We ran GGA-PBE on ordered PdSi0.75Ge0.25 in Pm, monoclinic (remark: doubtful: it includes the strain energy of another functional's geometry) and found that its ΔE_mix vs. Pnma PdSi and Pnma PdGe is 5.966 meV per atom.